{"formula": "P6_3/mmc Ti (0001) on top of P6/mmm Li3N (10-10)", "xc": "r2SCAN+rVV10 with HSE06 band edges", "remark": "this method failed a lab check: a barrier's change between two metals on one substrate", "Φ_Bn [eV]": 0.0637, "Φ_Bp [eV]": 1.94}
{"formula": "P6/mmm LaZn5 (10-10) on top of P-3m1 MgBr2 (0001), fit 2", "xc": "r2SCAN+rVV10 with HSE06 band edges", "remark": "this method failed a lab check: a barrier's change between two metals on one substrate", "Φ_Bn [eV]": 1.09, "Φ_Bp [eV]": 4.37}
{"formula": "CoSi2 contact on InAs (110)", "xc": "r2SCAN with HSE06 band edges", "remark": "this method failed a lab check: a barrier's change between two contacts on one III–V crystal; this method failed a lab check: a barrier's change between two nitrides or other such compounds on Si or Ge", "Φ_Bn [eV]": -0.410, "Φ_Bp [eV]": 0.659}
{"formula": "P4_2/mnm IrO2 (110) on top of Fm-3m NaCl (100)", "xc": "r2SCAN+rVV10 with HSE06 band edges", "remark": "this method failed a lab check: a barrier's change between two metals on one substrate", "Φ_Bn [eV]": 2.80, "Φ_Bp [eV]": 3.89}
{"formula": "P-62m Pd2Si (0001) on top of Pbam Ca2SnO4 (010)", "xc": "r2SCAN+rVV10 with HSE06 band edges", "remark": "this method failed a lab check: a barrier's change between two metals on one substrate", "Φ_Bn [eV]": 1.55, "Φ_Bp [eV]": 2.93}
{"formula": "Pm-3m TbHg (111) on top of R-3m GaGeTe (0001)", "xc": "r2SCAN+rVV10 with HSE06 band edges", "remark": "this method failed a lab check: a barrier's change between two metals on one substrate; 4f levels left out", "Φ_Bn [eV]": 0.882, "Φ_Bp [eV]": -0.0780}
{"formula": "monolayer MoSe2 on Al(111)", "xc": "r2SCAN+rVV10 with HSE06 band edges", "remark": "this method failed a lab check: a barrier's change between two contacts, against spectra", "Φ_Bn [eV]": 0.492, "Φ_Bp [eV]": 1.31}
{"formula": "I4/mcm Ta2B(001) on Fd-3m C(100)", "xc": "r2SCAN+rVV10 with HSE06 band edges", "remark": "this method failed a lab check: a barrier's change between two metals on one substrate", "Φ_Bn [eV]": 4.37, "Φ_Bp [eV]": 0.931}
{"formula": "monolayer antimonene on Ag(100)", "xc": "r2SCAN+rVV10 with HSE06 band edges", "remark": "this method failed a lab check: a barrier's change between two contacts, against spectra", "Φ_Bn [eV]": 0.647, "Φ_Bp [eV]": 0.823}
{"formula": "Fm-3m Au (100) on top of P-6m2 InSe (0001)", "xc": "r2SCAN+rVV10 with HSE06 band edges", "remark": "this method failed a lab check: a barrier's change between two metals on one substrate", "Φ_Bn [eV]": -0.0215, "Φ_Bp [eV]": 1.12}
{"formula": "I4/mmm Gd2BiO2 (001) on top of Fm-3m MgO (100), fit 2", "xc": "r2SCAN+rVV10 with HSE06 band edges", "remark": "this method failed a lab check: a barrier's change between two metals on one substrate; 4f levels left out", "Φ_Bn [eV]": 4.97, "Φ_Bp [eV]": 1.72}
{"formula": "Nb(110) on MgTiO3(10−14) (ilmenite structure)", "xc": "r2SCAN+rVV10 with HSE06 band edges", "Φ_Bn [eV]": 0.818}